Simulation summary

BiO(IO3) (Pca21) was studied in r²SCAN+rVV10, where its compression modulus equals 68 GPa.